First-principles data

formula  space group  theory  remark  net magnetization [μ_B/atom]
BaCoNiAs2  I-4m2  HSE06  doubtful: it relaxed to a cell whose proportions differ from the given one's by over 8%  0.45